Al2YN3 (space group Cmc21, No. 36), carriers: electrons, level: amset, length: 16, thickness: 5, oxide: 1, gates: 2, supply: 0.7, off: -8 by DEVSIM, from AMSET on r²SCAN's bands → NMOS drive current 728 μA/μm
Ta3SeI7 (space group P63mc, No. 186) by HSE06+D3 → formation energy per atom -0.6 eV atom⁻¹
CdPb2TeO6 (space group P21/c, No. 14) by HSE06 → theoretical direct gap E_g^dir 3.51 eV
Sb2TeS2 (space group Pnma, No. 62) by r²SCAN+rVV10 → formation energy per atom -0.2 eV atom⁻¹